Compound; Symmetry; Method; Result
RbNbO3; I-43m; r2SCAN+rVV10; bulk modulus 110 GPa
Zr2Fe3Sn; R-3m; PBE; "largest atomic magnetic moment 1.88 μB; saturation magnetic polarisation J_s 0.51 T; abs(P(E_F)) 10 %; energy of the lowest non-ferromagnetic order relative to the ferromagnetic state 11 meV per magnetic atom"